DFT results

r2SCAN meta-GGA predicts that HgCsNO3Cl2 (P6_3/mmc, No. 194) (+0.5% biaxial strain in the (10-10) plane) has an E_strained − E_unstrained of -0.037 meV atom⁻¹ and an average of the two in-plane principal stresses (tension taken as positive) of 0.120 GPa.